First-principles data

Compound	Space group	System	Method	Result
Cd5HgS6	Cm	-	Stillinger-Weber (force field)	volume 24.9 Å³ per atom
hcp Ti	-	[0001]–[1$\bar{1}$00] shear strain: +1.8%	DFT-PBEsol	lowest optical phonon at the zone centre (negative if imaginary) 127.6 cm⁻¹
S4 Se2 Ta3	-	2D form	DFT-PBEsol	density of states within about 0.2 eV of the Fermi level 0.764 states/eV per atom
Al1 In1 N5 Sc3	R3m, #160	+2% strain applied along the [1$\bar{1}$00] axis	DFT-PBE	lattice constant a 3.221 Å; lattice constant c 38.41 Å; density 5.072 g/cm³; mean distance to the nearest neighbour 2.212 Å; shortest distance from Sc to its first shell of neighbours 2.228 Å; longest distance from Sc to its first shell of neighbours 2.294 Å